{"formula": "Ca₂PdIn", "sg": "P4/mmm", "case": "neutral calcium-on-palladium antisite defect (Ca_Pd), supercell of 32 atoms", "xc": "r2SCAN", "mean outward displacement of first-shell atoms from the defect site [Å]": 0.216, "largest displacement of a host atom [Å]": 0.217}